Calculated properties

According to transition-state theory on ωB97M-V//r2SCAN+rVV10, the reaction OH* + OctSH → C8H17S* + H2O (OctSH = 1-octanethiol) on amorphous HfO2 with 6.7 OH per nm² (2.39 nm² cell, gas at 10 Pa) (remark: not checked against measurements; one patch of a glass that a learned potential made) has a Arrhenius activation energy of desorption of the gaseous product (250 °C) of 0.84 eV and a log10 of the rate constant of desorption of the gaseous product in s⁻¹ (250 °C) of 8.6.